DFT results

At the r2SCAN+rVV10 level, Ag2GeTe4Zn (I-4) shows a ΔHf of -0.18 eV/atom. According to r2SCAN+rVV10, K2SbTl (Fm-3m) has a ΔHf of -0.35 eV/atom.